{"compound": "MoF6* → MoF5* + F* step on Si-terminated t-MoSi2(112) at a CH3 precoverage of 6.5 nm⁻²", "system": "supercell area of 1.24 nm²", "method": "harmonic transition-state theory on RPBE//rev-vdW-DF2", "remark": "the surface itself rearranges; the layer rearranges into a higher form than its reference, and a lower one may exist; the layer has a lower arrangement that the search missed; the saddle has no imaginary mode on a rigid slab; may include a further rebuilding of the surface; the saddle is mainly another motion than the bond's breaking; may be too fast, as any rise to the separated fragments isn't counted; the reactant is unbound in this method, so this means little", "log10(kf/s⁻¹) at 200 °C": 6.5, "log10(kf/s⁻¹) at 300 °C": 7.5, "log10(kf/s⁻¹) at 400 °C": 8.2}